We ran r²SCAN-D4/SMD//B3LYP-D4 on the aqueous cleavage of the Si-N bond of SiF3-NHCH3 (a cluster model of SiCN) by F⁻ (3 further explicit waters, etchant at 1 mol/L, associative path) (remark: this method missed its lab check; ωB97M-V's Si-N barriers are far below those from measured etch rates) and found that its Gibbs energy barrier at 25 °C (largest rise from the reactants or any minimum reached first) is 44.6 kJ/mol and its log10 of the Eyring rate per bond in s⁻¹ (25 °C, 1 mol/L of etchant) is 5.0.
When an O vacancy whose neighbors include 2 N in place of 2 O, near the interface of a-HfO2 on a-InGa3Zn2O8 (0.7 angstroms inside the InGa3Zn2O8 (amorphous) from interface 1) is calculated with DFT-r2SCAN (remark: one site in one model; one charge is only metastable; the glass itself may hold the carrier; involves a charge at which two N have bonded as N2 or its anion; the defect moves or rebonds away from this site; includes a wider rearrangement of the stack; the same calculation in HSE06 missed its lab check), the transition level above valence band of amorphous InGa3Zn2O8 (+5/+4) is 2.12 eV and the transition level above valence band of amorphous InGa3Zn2O8 (+4/+3) is 2.19 eV.
We ran HSE06 on r²SCAN geometries on an O atom (bonded to 1 In and 3 Zn; 3.58 Å from the defect) at an O vacancy holding one H (charge -1; as H on metal; the missing O was bonded to 2 In and 1 Zn; nearest metals In at 1.8 Å, In at 1.9 Å, Zn at 2.2 Å, Ga at 3.3 Å and Zn at 3.5 Å) in amorphous phase of InGaZnO4 (3 K/ps quench) (remark: such values missed their lab check; a learned potential made the glass; it may ionize in a larger cell; metals trap two of the electrons, and in HSE06 such forms are almost never as stable as charge +1) and found that its quadrupole coupling C_Q of ¹⁷O is -2.44 MHz.
When Ta diffusion along the Σ5 (210)[001] symmetric tilt grain boundary in bcc Mo is calculated with DFT-r2SCAN (remark: this method missed its lab check; may depend on the cell's width), the migration barrier of the pair of substitutional Ta and a vacancy on Mo sites (along [001]) is 2.13 eV, the migration barrier of the pair of substitutional Ta and a vacancy on Mo sites (along [1-20]) is 3.22 eV and the migration barrier of the Ta interstitial or interstitialcy (along [1-20]) is 2.59 eV.
When the band of the N-C stretch of CH2 bonded to C and N (mixed with the N-C stretch of CH3 bonded to N; the higher in wavenumber of 2 such; 2 modes per cell) at the reacting site after the step O-H* + Hf(NEtMe)4 → O-Hf(NEtMe)3* + HNEtMe on Si(100)-(2×1), with one OH and one H on each dimer, and every OH on the same side of the row (1.2 nm² cell) is calculated with DFT-PBEsol (remark: the product may have lower forms), the mean length of the stretching bonds is 1.461 Å.
We ran r²SCAN+rVV10//rev-vdW-DF2 on SiH2I2* on TaSi2(10-12) (Si-terminated) with 7.9 Br per nm² pre-adsorbed (in-plane cell area 1.53 nm²) (remark: the same calculation in rev-vdW-DF2 missed its lab check on clean surfaces; the surface itself rearranges; an adsorbed state may be short-lived; it may split as it lands; the layer has a lower arrangement that the search missed; may include a further rebuilding of the surface; it binds differently on the clean surface) and found that its change in adsorption energy from the clean surface (positive if weaker) is 0.69 eV.
When an O atom (of a hydroxyl; neighbours Ga at 1.84 Å (which has 4 O), Zn at 1.89 Å (4 O); H at 0.987 Å; 0.99 Å from the defect) at interstitial H (charge +1; as a hydroxyl; nearest metals Zn at 2.4 Å, Ga at 2.5 Å, Ga at 2.8 Å, Ga at 2.8 Å and Ga at 2.9 Å) in amorphous gallium zinc oxide with an atomic Ga:Zn ratio of 2:1 (1 eV broadening, energies calibrated against the measured ZnO peak) is calculated with r²SCAN with half a core hole (remark: not checked against measurements; a learned potential made the glass; includes a lasting rearrangement of the glass), the peak cross-section of the O K-edge absorption (the only peak) is 1.40 Mb.
When a substitutional O impurity at the N site neighboring a substitutional Si impurity at the B site in zinc-blende BN (charge +1, spin 1/2, about Cs symmetry, nucleus: B with 3 N at 1.51 to 1.56 Å, with the most spin) is calculated with DFT-HSE06 (remark: this charge is never the stable one; in a test radical the isotropic part was over 25% off the all-electron value), the isotropic ¹¹B hyperfine coupling a is 90.8 MHz and the axial ¹¹B hyperfine coupling b (A∥ = a + 2b) is 28.2 MHz.
We ran ωB97M-V//ωB97X-D3(BJ) on the gas-phase dissociation Cr(CO)4(PMe3)⁺ → Cr(CO)3(PMe3)⁺ + CO (remark: not checked against measurements; far from the other functionals; the double hybrid and the other functionals disagree; a ground state's spin is unsure) and found that its dissociation energy at 0 K is 0.57 eV.
We ran HSE06 ΔSCF on r²SCAN+rVV10 geometries on a C atom (in C9H17N2O3Zr; bonded to 3 H and N; one of 3 alike) of the adsorbed product of the step O-Zr(C5H5)(NMe2)2* + O3 → O-Zr(C5H5)(NMe2)(NMeCH2-OOOH)* (earlier: ZrCp(NMe2)3 binds at O-H and loses NMe2 as HNMe2) on (101)-oriented α-cristobalite SiO2 with a single-silanol surface concentration of 4.9 × 10¹⁴ cm⁻² (areal coverage of 0.61 per square nanometer) (remark: not checked against measurements; the product may have lower forms) and found that its core-level C 1s binding-energy shift (relative to C bonded to 3 H and N in gaseous ZrCp(NMe2)3) is 0.48 eV.
When an O atom (bonded to 3 Ga; 3.95 Å from the defect) at an O vacancy (charge +2; the missing O was bonded to 2 In and 2 Ga; nearest metals Ga at 2.0 Å, Ga at 2.1 Å, In at 2.4 Å, In at 2.5 Å and Ga at 3.2 Å) in amorphous In-Ga oxide (In:Ga = 1:1) is calculated with HSE06 on r²SCAN geometries (remark: such values missed their lab check; a learned potential made the glass), the quadrupole coupling C_Q of ¹⁷O is 5.99 MHz.
We ran r²SCAN molecular dynamics on one impact of a neutral 25 eV He atom on clean monoclinic HfO2(-111) surface (θ = 0° from the surface normal, impact parameter b = 0.80 Å (O, depth 1.2 Å) and 1.59 Å (Hf, depth 1.2 Å), T_slab = 0 K, depth = 0 at the topmost host atom, negative above) (remark: one trajectory, not a mean) and found that its distance from the projectile to its nearest atom (at 319.2 fs) is 1.82 Å.